Simulation summary

clean (110) surface of molybdenum, surface Mo atom (bonded to 10 Mo, and to O, C and Cu of the adsorbate; level with the adsorbate-free surface's top heavy atom) beside the adsorbed product of the step Cu(acac)2 → Cu(acac)* + acac*, 0.89 nm⁻² coverage / PBEsol ΔSCF on r2SCAN+rVV10 geometries (remark: its lab check passed, but had no case like this; the product may have lower forms) / molybdenum 3d5/2 electron binding energy below the Fermi level after calibration against a single experimental peak: 227.94 eV / binding energy offset of the molybdenum 3d5/2 photoemission peak from the substrate's own peak: 0.05 eV